DFT results

| Formula | Case | Functional | Remark | Result |
|---|---|---|---|---|
| OH-covered β-Ga2O3(010) (terminal hydroxyl density 5.8 nm⁻², bridging hydroxyl density 5.8 nm⁻²) | surface Ga atom (bonded to 4 O, and to 2 O of the adsorbate; 1.9 Å below the adsorbate-free surface's top heavy atom) beside the adsorbed product of the step OH* + AcOH → OAc* + H2O, adsorbed at an areal density of 0.73/nm² | r2SCAN+rVV10 | the product may have lower forms | shortest bond length Ga-O 1.91 Å; longest bond length Ga-O 1.99 Å; shortest bond length Ga-O (to the adsorbate) 2.04 Å; longest bond length Ga-O (to the adsorbate) 2.09 Å |
| a-InGaZnO4 with OH coverage of 6.9 nm⁻² | surface Ga atom (bonded to 4 O, and to N of the adsorbate; 1.0 Å below the adsorbate-free surface's top heavy atom) beside the adsorbed product of the step O-Zr(NMe2)3* + H2O → O-Zr(NMe2)2(OH)* + HNMe2 (earlier: Zr(NMe2)4 binds at O-H and loses NMe2 as HNMe2), adsorbed at an areal density of 0.86/nm² | r2SCAN+rVV10 | one small patch, and a learned potential made the glass; the surface is metastable, as it has a lower form; the product may have lower forms | shortest bond length Ga-O 1.87 Å; longest bond length Ga-O 2.01 Å; bond length Ga-N (to the adsorbate) 1.98 Å |